Simulation summary

SG4 predicts that GaB4As3PSb (space group P1, No. 1) (uniaxial strain ∥ [100]: -0.8%) has an atomic volume of 15 Å³/atom.